First-principles data

aqueous cleavage of the Si-F bond of SiF3-F by HO2⁻ (keeping its O-O bond), 3 additional explicit water molecules, 1 M etchant, associative mechanism by r2SCAN-D4/SMD//B3LYP-D4 (remark: this method missed its lab check) → overall free-energy barrier ΔG‡ (25 °C, largest climb from the reactants or any earlier minimum, even an off-pathway one) 58.2 kJ mol⁻¹, log10 of the pseudo-first-order Eyring rate constant per bond in s⁻¹ at 25 °C and 1 mol/L etchant 2.6